First-principles data

crystal; space group; case; method; remark; result
Sn₂OCN₂; Pccn; In replacing Sn (In_{Sn}), in equilibrium with the host's decomposition products; r²SCAN with HSE06 band edges; further charges may be stable; "energy of formation for net charge +1 with the electron chemical potential at the VBM 0.93 eV; energy of formation for net charge 0 with the electron chemical potential at the VBM 0.90 eV; energy of formation for net charge -1 with the electron chemical potential at the VBM 1.40 eV"
orthorhombic Ca₂Si; Pnma; -; r²SCAN with HSE06 band edges; -; "p-type doping limit above the VBM -0.33 eV; depth of the n-type pinning level below E_C -0.64 eV"
ErNaO₂; C2/c; excess electron self-trapped as a small polaron; DFT (r2SCAN); no self-trapped carrier was found; polaron binding energy 0.00 eV
InPt₂Sc; Fm3̄m; (100)-oriented surface, terminated by a half-occupied layer of Pt, with ScIn beneath; DFT (r2SCAN); -; displacement of surface platinum atoms away from the middle of the slab -0.23 angstrom
CoAsS; Pmn2₁; As vacancy (V_{As}), optimal growth conditions for forming the defect; r²SCAN with HSE06 band edges; further charges may be stable; formation energy with the Fermi level at midgap 1.78 eV
Rh₃Pa₃Sb₄; I4̄3d; O replacing Sb (O_{Sb}); hybrid DFT (HSE06); -; "transition level ε(-1/-2) measured from the VBM 0.43 eV; transition level ε(-1/-2) measured down from the CBM 0.48 eV; transition level ε(-2/-3) measured from the VBM 0.73 eV; transition level ε(-2/-3) measured down from the CBM 0.18 eV"
AlCuCOCl₄; P1̄; (001)-oriented surface, terminated by 2 Cl, with CuAlCO beneath, from the bulk band edges; r²SCAN+rVV10; -; E_vac − E_VBM 6.80 eV
sillenite-type Bi₁₂SiO₂₀; -; Ni replacing Bi (Ni_{Bi}), optimal growth conditions for forming the defect; r²SCAN with HSE06 band edges; -; formation energy with the Fermi level at midgap 1.33 eV
IrMn₃Ge; P2₁3; dilute P impurity; DFT (r2SCAN); "it replaces Ge; with a chemical potential of -0.21 eV for the replaced atom"; ΔH_sol (elemental solute reference) -0.63 eV
CdAg₂SiSe₂S₂; C2; N replacing Se (N_{Se}); DD-RSH-CAM; -; "transition level ε(0/-1) measured from the VBM 0.51 eV; transition level ε(0/-1) measured down from the CBM 1.65 eV"
In₂CdGeAs₄; I4̄2m; Ge vacancy (V_{Ge}), optimal growth conditions for forming the defect; r²SCAN+rVV10 with HSE06 band edges; -; formation energy with the Fermi level at midgap 1.85 eV
Sc₂YN₃; P3̄m1; C replacing N (C_{N}), Wyckoff position 1b at (0, 0, 0.5), most favourable chemical potential limit for the defect; r²SCAN with HSE06 band edges; -; "energy of formation for net charge 0 with the electron chemical potential at the VBM 1.05 eV; energy of formation for net charge -1 with the electron chemical potential at the VBM 1.51 eV"
ordered Ga₀.₅Al₀.₅F₃; R3̄; S replacing F (S_{F}); r²SCAN with HSE06 band edges; further charges may be stable; "number of unpaired spins in charge state +3 0.00; number of unpaired spins in charge state +1 0.00; number of unpaired spins in charge state 0 1; number of unpaired spins in charge state -1 0.00"
Y₃Ru₀.₇₅Rh₀.₂₅; Pnma; random solid solution; DFT (r2SCAN); -; "alloy formation energy relative to the end members 1.7 meV per atom; regular-solution interaction parameter 0.036 eV per shared site; net magnetic spin moment μ_spin 0.00 μB/atom; density 5.67 g/cm^3; excess volume relative to Vegard's law 0.0 %"
Cd3BeTe4; P-43m; Cd vacancy; r²SCAN+rVV10 with HSE06 band edges; further charges may be stable; "number of unpaired spins in charge state +2 0.00; number of unpaired spins in charge state 0 0.00; number of unpaired spins in charge state -1 1; number of unpaired spins in charge state -2 0.00"
La11Mn3C18; R-3; (01-12) surface, ending in LaC (out of La2C3) over LaC, C, LaC2 (out of La2C3) and C; DFT (r2SCAN); -; "occupied surface-state energy relative to the VBM 0.17 eV; unoccupied surface-state position below the conduction band edge 0.18 eV; azimuthally averaged tensile surface stress 0.2 N/m"